In-Ga-Zn oxide (amorphous, 4:1:1 metal atomic ratio), O atom (bonded to 3 In and 1 Ga; 3.60 Å from the defect) at an O vacancy (charge +2; the missing O was bonded to 3 In and 1 Zn; nearest metals Zn at 2.1 Å, In at 2.4 Å, In at 2.7 Å, In at 2.8 Å and Ga at 3.2 Å) by HSE06 on r2SCAN geometries (remark: such values missed their lab check; a learned potential made the glass; includes a lasting rearrangement of the glass) => quadrupole coupling C_Q of ¹⁷O 2.94 MHz
the gas-phase ion-pair formation e⁻ + SiH2(thf) → SiH(thf)⁺ + H⁻ + e⁻, thf: tetrahydrofuran by ωB97M-V//ωB97X-D3(BJ) (remark: not checked against measurements) => thermochemical threshold energy at 0 K 8.09 eV
Si-rich hydrogenated amorphous silicon nitride (a-SiN:H, 13 at.% H, Si52N56H16 supercell), reaction Si-Si + H2O → Si-OH + H-Si of one molecule with one Si-Si bond, at one 2.6 Å bond picked for a low transition state, with the attacked Si bonded to 2 N and 2 Si, and the leaving Si to 1 N and 3 Si at angles of 109°, 112° and 126° to the bond by r2SCAN+rVV10 (remark: this method missed its lab check on reaction energies; the glass is a bond-switching model) => free energy of reaction (each gas at 1 bar, 25 °C) -0.67 eV, free energy of reaction (each gas at 1 bar, 400 °C) -0.03 eV, free energy of reaction (each gas at 1 bar, 900 °C) 0.78 eV
hydroxylated ZrO2(-111) in the monoclinic phase, with 4.5 bridging OH/nm², reaction O-H* + Ru(tmm)(CO)3 → O-Ru(CO)3(tmm·H)* (Ru(tmm)(CO)3 = tricarbonyl(trimethylenemethane)ruthenium) at a full inhibitor layer of bis(dimethylamino)dimethylsilane (bound by SiMe2(NMe2)2 + H* → SiC4H12N* + C2H7N; 2.3 per nm²), 1.33 nm² cell, gas at 10 Pa by transition-state theory on rev-vdW-DF2//r2SCAN+rVV10 (remark: not checked against measurements; from a constrained structure, not a true saddle; other bonds change too; the final products' energy is unknown; the reference layer relaxed to a lower form; with estimated vibrations) => log10 of the net rate per site in s⁻¹, ignoring competing reactions (150 °C) -52.1, log10 of the net rate per site in s⁻¹, ignoring competing reactions (250 °C) -42.2, log10 of the net rate per site in s⁻¹, ignoring competing reactions (350 °C) -35.5
gas-phase dissociation WO2Me⁻ → W(O)Me + O⁻ by ωB97M-V//ωB97X-D3(BJ) (remark: not checked against measurements) => dissociation energy at 0 K 7.84 eV
a-SiO2 with a surface OH coverage of 4.1 per nm², reaction [C2H3O2]* + Ru(cymene)(chd) → [C2H3O2]Ru(cymene)* + chd (Ru(cymene)(chd) = (1,3-cyclohexadiene)(p-cymene)ruthenium) at a full inhibitor layer of acetic acid (bound by AcOH + OH* → C2H3O2* + H2O; 3.4 per nm²), 1.45 nm² cell by HSE06-D3(BJ)//r2SCAN+rVV10 (remark: not checked against measurements; one patch of a glass that a learned potential made; the slab has a lower form) => reaction energy (from the separated reactants to the separated products) 2.97 eV
4H-SiC(0001), with one OH on each top Si atom, Hf atom (in C8H25HfN4; bonded to 4 N, and to O of the surface) of reacted Hf(NMe2)4 (turned into C8H25HfN4 (with H from the slab, on O)), coverage 1.02 per nm² by r2SCAN on r2SCAN+rVV10 geometries (remark: an idealized termination; other products may be lower) => Bader charge of Hf (ground state) 2.44 e, Bader charge of Hf (with the core hole, counting its charge) 2.44 e, adsorbate's gain of Bader electrons with the core hole (which overstates the charge transfer) 0.20
Al2SiO5 in non-crystalline form, one H2O molecule, at one cell's bottleneck, in a ring of 4 Al, 2 Si and 6 O atoms, centred 1.58 Å from the nearest atom of the undisturbed glass, closest contact H to O 1.35 Å, at the transition state by r2SCAN+rVV10 (remark: a learned potential made the glass; for the intact gas, which may also react with the glass; a lower path may be missing) => harmonic wavenumber of the guest with the glass held still (highest mode) 3800 cm-1, harmonic wavenumber of the guest with the glass held still (2nd highest mode) 2520 cm-1, harmonic wavenumber of the guest with the glass held still (3rd highest mode) 1480 cm-1, harmonic wavenumber of the guest with the glass held still (4th highest mode) 1200 cm-1, harmonic wavenumber of the guest with the glass held still (5th highest mode) 670 cm-1, harmonic wavenumber of the guest with the glass held still (6th highest mode) 570 cm-1